Computed values

Q: What does r2SCAN+rVV10//rev-vdW-DF2 give for the reaction cyclo[C(CH(CH3)2)CH2CH2CH(CH3)CH2CH2]* → cyclo[C(CH(CH3)2)CH2CH2CH(CH3)CH2CH]* + H* on Ru(10-15) (remark: the same calculation in rev-vdW-DF2 missed its lab check)?
A: The intrinsic activation energy of the surface step, from the adsorbed reactant is 0.01 eV.

Q: What does r2SCAN+rVV10//rev-vdW-DF2 give for cyclo[CH(O)CHCHCHCH]* → CHCHCHCHCHO* on Rh(111) (remark: the same calculation in rev-vdW-DF2 missed its lab check; the slab's lower magnetic state isn't used)?
A: The intrinsic activation energy of the surface step, from the adsorbed reactant is 0.69 eV.